Crystal & Space group & Theory & Result \\
\hline
YPt8P2 & C2/m & r2SCAN & phonon-limited resistivity at 300 K along the best direction in r2SCAN 26.85 μΩ cm \\
Ti$_2$PtN & Cmcm & r2SCAN & phonon-limited resistivity at 300 K along the best direction in r2SCAN 21.98 μΩ cm; ratio of the highest to the lowest resistivity by direction in r2SCAN 2.87; phonon-limited resistivity at 77 K by Ziman's formula in r2SCAN 3.74 μΩ cm; rise of the phonon-limited resistivity with temperature at 300 K in r2SCAN 0.400 % per K; Drude lifetime of the electrons at 300 K in r2SCAN 12.2 fs; plasma energy in r2SCAN 3.67 eV \\
Ti$_5$VC$_6$ & C2/m & r2SCAN & phonon-limited resistivity at 300 K along the best direction in r2SCAN 20.52 μΩ cm \\
Sc$_4$Rh$_7$Ge$_6$ & Im$\bar{3}$m & r2SCAN & phonon-limited resistivity at 300 K along the best direction in r2SCAN 42.65 μΩ cm \\
Ca$_3$AgSn$_3$ & C2/m & r2SCAN & phonon-limited resistivity at 300 K along the best direction in r2SCAN 20.61 μΩ cm \\
CaAu$_3$In$_3$ & Pmmn & r2SCAN & phonon-limited resistivity at 300 K along the best direction in r2SCAN 17.05 μΩ cm \\
V$_4$GaGeC$_2$ & P$\bar{6}$m2 & r2SCAN & phonon-limited resistivity at 300 K along the best direction in r2SCAN 16.19 μΩ cm \\
HgIn$_4$Te$_3$ & P2/c & r2SCAN & phonon-limited resistivity at 300 K along the best direction in r2SCAN 112.99 μΩ cm \\
HoIn2 & Cmmm & r2SCAN & phonon-limited resistivity at 300 K along the best direction in r2SCAN 16.94 μΩ cm \\
Y$_3$Cu$_6$Sn$_5$ & Immm & r2SCAN & phonon-limited resistivity at 300 K along the best direction in r2SCAN 22.18 μΩ cm \\
ScPt2In2 & Pmmn & r2SCAN & phonon-limited resistivity at 300 K along the best direction in r2SCAN 19.84 μΩ cm \\
Ca$_3$Ag$_4$Al$_7$ & C2/m & r2SCAN & phonon-limited resistivity at 300 K along the best direction in r2SCAN 17.40 μΩ cm \\
Tb$_2$Ni$_3$Si$_5$ & Ibam & r2SCAN & phonon-limited resistivity at 300 K along the best direction in r2SCAN 18.99 μΩ cm \\
LiRuIn$_2$ & Fm$\bar{3}$m & r2SCAN & phonon-limited resistivity at 300 K along the best direction in r2SCAN 11.45 μΩ cm \\
Ca$_2$Rh$_3$Si$_5$ & C2/c & r2SCAN & phonon-limited resistivity at 300 K along the best direction in r2SCAN 75.15 μΩ cm \\
AcIr2Sn2 & P4/nmm & r2SCAN & phonon-limited resistivity at 300 K along the best direction in r2SCAN 33.63 μΩ cm \\
Zr5O2 & C2/m & r2SCAN & phonon-limited resistivity at 300 K along the best direction in r2SCAN 45.20 μΩ cm; ratio of the highest to the lowest resistivity by direction in r2SCAN 2.19; phonon-limited resistivity at 77 K by Ziman's formula in r2SCAN 8.24 μΩ cm; rise of the phonon-limited resistivity with temperature at 300 K in r2SCAN 0.383 % per K; Drude lifetime of the electrons at 300 K in r2SCAN 12.3 fs; plasma energy in r2SCAN 2.48 eV \\
Sc$_3$CO$_2$ & Immm & r2SCAN & phonon-limited resistivity at 300 K along the best direction in r2SCAN 11.27 μΩ cm \\
Pt$_4$B$_3$ & C2/c & r2SCAN & phonon-limited resistivity at 300 K along the best direction in r2SCAN 22.99 μΩ cm \\
Zr$_2$CS MAX phase & P6$_3$/mmc & r2SCAN & phonon-limited resistivity at 300 K along the best direction in r2SCAN 13.40 μΩ cm \\
marcasite-type CuSe$_2$ & - & r2SCAN & phonon-limited resistivity at 300 K along the best direction in r2SCAN 22.24 μΩ cm \\
Tc$_2$Ge & I4/mmm & r2SCAN & phonon-limited resistivity at 300 K along the best direction in r2SCAN 16.18 μΩ cm \\
In$_3$SiO$_6$ & R$\bar{3}$ & r2SCAN & phonon-limited resistivity at 300 K along the best direction in r2SCAN 72.93 μΩ cm; ratio of the highest to the lowest resistivity by direction in r2SCAN 1.06; phonon-limited resistivity at 77 K by Ziman's formula in r2SCAN 9.39 μΩ cm; rise of the phonon-limited resistivity with temperature at 300 K in r2SCAN 0.403 % per K; Drude lifetime of the electrons at 300 K in r2SCAN 6.9 fs; plasma energy in r2SCAN 3.09 eV \\
ZrTa$_2$N & P4/nmm & r2SCAN & phonon-limited resistivity at 300 K along the best direction in r2SCAN 29.70 μΩ cm \\
TiCuAl$_2$ & P4/mmm & r2SCAN & phonon-limited resistivity at 300 K along the best direction in r2SCAN 8.46 μΩ cm; ratio of the highest to the lowest resistivity by direction in r2SCAN 1.50; phonon-limited resistivity at 77 K by Ziman's formula in r2SCAN 1.15 μΩ cm; rise of the phonon-limited resistivity with temperature at 300 K in r2SCAN 0.394 % per K; Drude lifetime of the electrons at 300 K in r2SCAN 20.6 fs; plasma energy in r2SCAN 4.67 eV \\
SrCu4P3 & P4/mmm & r2SCAN & phonon-limited resistivity at 300 K along the best direction in r2SCAN 19.53 μΩ cm; ratio of the highest to the lowest resistivity by direction in r2SCAN 1.06; phonon-limited resistivity at 77 K by Ziman's formula in r2SCAN 3.29 μΩ cm; rise of the phonon-limited resistivity with temperature at 300 K in r2SCAN 0.367 % per K; Drude lifetime of the electrons at 300 K in r2SCAN 13.7 fs; plasma energy in r2SCAN 4.20 eV \\
Y$_3$ZrN$_4$ & Cmmm & r2SCAN & phonon-limited resistivity at 300 K along the best direction in r2SCAN 16.22 μΩ cm \\
TbZrPt$_6$ & P4/mmm & r2SCAN & phonon-limited resistivity at 300 K along the best direction in r2SCAN 11.15 μΩ cm \\